Calculated properties

A neutral Pt vacancy in CaPt3B [P-6m2] (30-atom cell) was studied in r²SCAN, where its density of states N(E) averaged over approximately EF ± 0.4 eV equals 0.221 states/eV per atom.